Computed values

Ni<sub>3</sub>AgSn<sub>3</sub> (No. 8) by DFT (PBEsol) -> ΔH<sub>f</sub> -0.14 eV/atom
V<sub>6</sub>AlGa (No. 38) by DFT (PBEsol) -> ΔH<sub>f</sub> -0.18 eV/atom
LuScTa<sub>2</sub>N<sub>4</sub>O<sub>2</sub> (No. 42) by r2SCAN meta-GGA -> ΔH<sub>f</sub> -2.01 eV/atom
Be<sub>2</sub>SnGeSb<sub>4</sub> (No. 82) by MACE-MPA-0 (machine-learned potential) -> ΔH<sub>f</sub> 0.04 eV/atom
ScZn<sub>4</sub>As<sub>2</sub> (No. 136) by MACE-MPA-0 (machine-learned potential) -> ΔH<sub>f</sub> -0.14 eV/atom
MgCu<sub>4</sub>In (No. 216) by RPA@r2SCAN -> ΔH<sub>f</sub> -0.13 eV/atom
Pd<sub>9</sub>InPb<sub>2</sub> (No. 164) by PET-OMat-S (machine-learned potential) -> ΔH<sub>f</sub> -0.34 eV/atom
Mo<sub>2</sub>GaC MAX phase by MS0 -> ΔH<sub>f</sub> -0.05 eV/atom
PtAgRu<sub>6</sub> (No. 123) by r2SCAN+SOC -> ΔH<sub>f</sub> 0.34 eV/atom
MnPt2Ni3 (Pmmm) by r2SCAN meta-GGA (remark: doubtful: it includes the strain energy of another functional's geometry) -> ΔH<sub>f</sub> -0.19 eV/atom
CoCuAl (No. 74) by r2SCAN meta-GGA (remark: doubtful: it includes the strain energy of another functional's geometry) -> ΔH<sub>f</sub> -0.07 eV/atom
Cd<sub>3</sub>Zn<sub>3</sub>Se<sub>5</sub>Te (No. 156) by WC (remark: doubtful: it includes the strain energy of another functional's geometry) -> ΔH<sub>f</sub> -0.47 eV/atom